Calculated properties

At the OFR2 level, LaNi2Pt2Ga6 (Amm2) (remark: doubtful) shows a mixing energy relative to LaPt₄Ga₆ and LaNi₄Ga₆ in the P6̄m2 structure of -2.693 meV atom⁻¹.